First-principles data

Within PBEsol, LuGaO3 in P3m1 is found to have a minimum optical phonon frequency ω_min at the Γ point (imaginary modes negative) of 88.34 cm⁻¹, a ⟨ε∞⟩ of 4.640 and a directionally averaged long-wavelength refractive index of 2.154.
Within CHGNet 0.3.0+D3(BJ) (machine-learned potential), InAlS3 in Cm (-1% uniaxial strain along [010]) is found to have an energy relative to the unstrained structure of 0.423 meV per atom and a longitudinal stress in uniaxial tension (+) or compression (−) of -0.637 GPa.